{"formula": "SbAlN2", "sg": "Pmc21", "xc": "PBEsol", "remark": "without LO-TO splitting", "highest optical phonon frequency at Γ [cm^-1]": 770}
{"formula": "HgPt₃", "sg": "Pm3̄m", "case": "biaxial ε∥ = -0.8%, (111) plane", "xc": "LDA", "remark": "without LO-TO splitting", "highest optical phonon frequency at Γ [cm^-1]": 191}
{"formula": "TiHfBa₂O₆", "sg": "Fm3̄m", "xc": "PBEsol", "remark": "without LO-TO splitting", "highest optical phonon frequency at Γ [cm^-1]": 780}
{"formula": "ordered Hf₀.₅Ti₀.₅O₂", "sg": "P2₁/c", "case": "-1% [100] uniaxial strain", "xc": "PBEsol", "remark": "without LO-TO splitting", "highest optical phonon frequency at Γ [cm^-1]": 796}
{"formula": "W2MoSi6", "sg": "C222", "case": "+2.4% biaxial strain in the (100) plane, other dimensions held", "xc": "PBE", "remark": "without LO-TO splitting", "highest optical phonon frequency at Γ [cm^-1]": 380}
{"formula": "Fe₃MnCe₄Si₄", "sg": "P4̄m2", "xc": "PET-OMat-S (machine-learned potential)", "remark": "without LO-TO splitting", "highest optical phonon frequency at Γ [cm^-1]": 381}
{"formula": "ordered CdSe₀.₅Te₀.₅", "sg": "P3m1", "case": "biaxial ε∥ = +1.5%, (0001) plane", "xc": "bond-order (force field)", "remark": "without LO-TO splitting", "highest optical phonon frequency at Γ [cm^-1]": 211}
{"formula": "SbGa₃P₄", "sg": "R3m", "xc": "GFN1-xTB (tight binding)", "remark": "without LO-TO splitting", "highest optical phonon frequency at Γ [cm^-1]": 341}
{"formula": "Pd₂NCl", "sg": "P4₂", "xc": "PET-MAD-S 1.6 (machine-learned potential)", "remark": "without LO-TO splitting", "highest optical phonon frequency at Γ [cm^-1]": 795}
{"formula": "Rh2O3", "sg": "R-3c", "case": "+1.6% biaxial strain in the (0001) plane, other dimensions held", "xc": "SevenNet-0+D3(BJ) (machine-learned potential)", "remark": "without LO-TO splitting", "highest optical phonon frequency at Γ [cm^-1]": 487}
{"formula": "hexagonal potassium antimonide", "case": "biaxially strained by +2% in the (0001) plane, cell otherwise fixed", "xc": "PBEsol", "remark": "without LO-TO splitting", "highest optical phonon frequency at Γ [cm^-1]": 130}
{"formula": "ordered Al₀.₂₅In₀.₇₅P", "sg": "P4̄3m", "xc": "PBE", "remark": "without LO-TO splitting", "highest optical phonon frequency at Γ [cm^-1]": 382}